Simulation summary

## Sn$_{2}$SSe in P4/mmm
DFT-PBE results
heat of formation: -0.40 eV per atom

## Ag$_{2}$PdSn in P3m1
DFT-r2SCAN results
heat of formation: -0.01 eV per atom